Computed values

With r2SCAN ΔSCF on r2SCAN+rVV10 geometries, we obtain for an O atom (in CoHO2; bonded to O and Co; accepting an H bond from O) of the adsorbed product of the step O-Co(C5H5)* + H2O2 → O-Co(OOH)* + CpH (earlier: CoCp2 binds at O-H and loses Cp as CpH) on α-cristobalite SiO2(101) with 4.9 single silanols per nm² (coverage 0.61 per nm²) (remark: not checked against measurements; the product may have lower forms) an O 1s binding energy shift relative to the O atom bonded to H and O in gas-phase H₂O₂ of -3.09 eV, an initial-state contribution to the O 1s core-level shift relative to O bonded to H and O in gaseous H₂O₂ of -0.45 eV and a core-hole screening contribution to the O 1s binding-energy shift relative to O bonded to H and O in gaseous H₂O₂ of -2.64 eV.